* zinc blende gallium monoarsenide (F-43m), substitutional Cl impurity at the As site, M_tot = 1 μ_B at q = +1, M_tot = 0 μ_B at q = 0: hybrid DFT (HSE06) (remark: one charge is never the lowest (negative U); one vibration describes it poorly; such values missed their lab check) effective phonon energy (charge +1, along the +1/0 configuration coordinate) 11 meV, Huang Rhys factor (charge 0, from the geometry of charge +1) 43, effective phonon energy (charge 0, along the +1/0 configuration coordinate) 16 meV
* wurtzite zinc monoxide, substitutional Cu impurity at the Zn site, M_tot = 2 μ_B at q = +1, M_tot = 1 μ_B at q = 0: hybrid DFT (HSE06) (remark: such values missed their lab check) effective phonon energy (charge +1, along the +1/0 configuration coordinate) 35 meV, relaxation energy (charge 0, from the geometry of charge +1) 0.72 eV, Huang Rhys factor (charge 0, from the geometry of charge +1) 17, effective phonon energy (charge 0, along the +1/0 configuration coordinate) 37 meV
* indium gallium zinc oxide (P2/m), pair made of an In vacancy defect and a substitutional Sn impurity at the Ga site, ordered-cation cell, In site, coordination number 6 (O), d_avg = 2.19 Å, M = 1 μB (q = -1), M = 0 μB (q = -2): hybrid DFT (HSE06) (remark: the same atoms are lower as another defect; such values missed their lab check) effective phonon energy (charge -1, along the -1/-2 configuration coordinate) 27 meV, relaxation energy (charge -2, from the geometry of charge -1) 1.21 eV, Huang Rhys factor (charge -2, from the geometry of charge -1) 33, effective phonon energy (charge -2, along the -1/-2 configuration coordinate) 33 meV
* zircon-type hafnium(IV) silicate, substitutional Ge impurity at the Hf site, M_tot = 1 μ_B at q = +1, M_tot = 0 μ_B at q = 0: DFT (r2SCAN) (remark: one charge would lose its carrier to a band; such values missed their lab check) effective phonon energy (charge +1, along the +1/0 configuration coordinate) 25 meV, relaxation energy (charge 0, from the geometry of charge +1) 0.66 eV, Huang Rhys factor (charge 0, from the geometry of charge +1) 14, effective phonon energy (charge 0, along the +1/0 configuration coordinate) 31 meV, emission width at 0 K (electron capture at charge +1) 0.48 eV
* rhombohedral perovskite lanthanum aluminium oxide, substitutional Sr impurity at the La site, M_tot = 1 μ_B at q = 0, M_tot = 0 μ_B at q = -1: DD-r2SCAN (remark: such values missed their lab check) effective phonon energy (charge 0, along the 0/-1 configuration coordinate) 28 meV, relaxation energy (charge -1, from the geometry of charge 0) 1.16 eV, Huang Rhys factor (charge -1, from the geometry of charge 0) 30, effective phonon energy (charge -1, along the 0/-1 configuration coordinate) 32 meV, emission width at 0 K (electron capture at charge 0) 0.55 eV
* monoclinic HfO2 (P21/c), Lu on Hf's site next to Lu on Hf's site, net spin 1 μB at charge -1 and 0 μB at charge -2, in a metastable form at charge -1: DD-r2SCAN (remark: one charge is never the lowest (negative U); the pair isn't bound at some charges; such values missed their lab check) effective phonon energy (charge -1, along the -1/-2 configuration coordinate) 25 meV, relaxation energy (charge -2, from the geometry of charge -1) 1.38 eV, Huang Rhys factor (charge -2, from the geometry of charge -1) 43, effective phonon energy (charge -2, along the -1/-2 configuration coordinate) 28 meV, emission width at 0 K (electron capture at charge -1) 0.54 eV
* rutile SnO2 (P42/mnm), Y on Sn's site, net spin 2 μB at charge +1 and 1 μB at charge 0: hybrid DFT (HSE06) (remark: such values missed their lab check) effective phonon energy (charge +1, along the +1/0 configuration coordinate) 24 meV, relaxation energy (charge 0, from the geometry of charge +1) 1.28 eV, Huang Rhys factor (charge 0, from the geometry of charge +1) 39, effective phonon energy (charge 0, along the +1/0 configuration coordinate) 28 meV
* baddeleyite (zirconium(IV) oxide), substitutional Zn impurity at the Zr site, M_tot = 2 μ_B at q = +2, M_tot = 1 μ_B at q = +1: DFT (r2SCAN) (remark: the same atoms are lower as another defect; one charge is never the lowest (negative U); such values missed their lab check) effective phonon energy (charge +2, along the +2/+1 configuration coordinate) 27 meV, relaxation energy (charge +1, from the geometry of charge +2) 1.00 eV, Huang Rhys factor (charge +1, from the geometry of charge +2) 24, effective phonon energy (charge +1, along the +2/+1 configuration coordinate) 34 meV, emission width at 0 K (electron capture at charge +2) 0.47 eV